We ran DFT-PBEsol on tetragonal Hf₀.₅Zr₀.₅O₂ (P42/nmc) whose cation sites are 3.12% La and 3.12% Al and whose O sites are 1.56% vacant for charge compensation (0 GPa, Hf₁₅Zr₁₅LaAlO₆₃ quasirandom supercell, single configuration) (remark: the same calculation in r2SCAN+rVV10 missed its lab check; the tetragonal cell is distorted, and is tetragonal only on average) and found that its energy relative to the polar o-phase (Pca2_1) is 1.8 meV per formula unit.